Calculated properties

Co at the (11-21)[1-100] symmetric tilt grain boundary in hcp Ru, substituting for Ru 3.2 Å from the boundary plane, one solute atom per 0.84 nm² by r²SCAN (remark: this method missed its lab check) -> E_seg relative to a substitutional site in bulk Ru (negative if bound) -0.09 eV